DFT results

Within DFT (PBEsol), a two-dimensional (2D) nanosheet of GeSnS2Se2 is found to have a hole eff. mass (directional harmonic avg.) of 0.404 m0. Within DFT (PBEsol), monoclinic InGaAl2Se6 in Cm (remark: doubtful) is found to have a hole eff. mass (directional harmonic avg.) of 0.795 m0. Within DFT (PBEsol), trigonal LiInS2 in P3m1 is found to have a hole eff. mass (directional harmonic avg.) of 0.783 m0, an isotropic shear modulus μ (Hill approximation) of 14.13 GPa, a polycrystalline Young's modulus (Hill) of 37.65 GPa, an elastic stiffness constant C11 of 69.71 GPa and an elastic stiffness constant C12 of 36.45 GPa. Within DFT (PBE), a two-dimensional (2D) nanosheet of Sn3Se5S is found to have a hole eff. mass (directional harmonic avg.) of 0.410 m0. rhombohedral AgNCO in R3m was studied in DFT (PBEsol), where its hole eff. mass (directional harmonic avg.) equals 1.197 m0. Within GFN1-xTB (tight binding), WMoSe4 in P-6m2 (+2.4% biaxial strain in the (0001) plane, other dimensions held) is found to have a hole eff. mass (directional harmonic avg.) of 0.619 m0, a strain energy per atom of 11.99 meV per atom and an average in-plane stress (σxx + σyy)/2 (tensile > 0) of 3.951 GPa. trigonal MgZnSSe in P3m1 (on the lattice of CdZnSSe) was studied in DFT (PBEsol), where its hole eff. mass (directional harmonic avg.) equals 0.390 m0. Lu3CuS3Te2 in P-62m (+1.5% biaxial strain in the (10-10) plane) was studied in DFT (PBE) (remark: doubtful), where its hole eff. mass (directional harmonic avg.) equals 1.379 m0. Within LAK, WO3 in Pbca (+2% uniaxial strain along [001]) (remark: doubtful) is found to have a hole eff. mass (directional harmonic avg.) of 1.710 m0. KLaSn2O6 in P4/mmm was studied in DFT (PBE) (remark: doubtful), where its hole eff. mass (directional harmonic avg.) equals 1.937 m0. Within BLYP, CsLaZr2O6 in Amm2 is found to have a hole eff. mass (directional harmonic avg.) of 1.465 m0. Within GFN1-xTB (tight binding), rhombohedral Ge3Si11 in R3m (+1% uniaxial strain along [0001]) is found to have a hole eff. mass (directional harmonic avg.) of 0.236 m0, a strain energy per atom of 0.925 meV per atom and an applied uniaxial stress (σ > 0 for tension) of 1.320 GPa.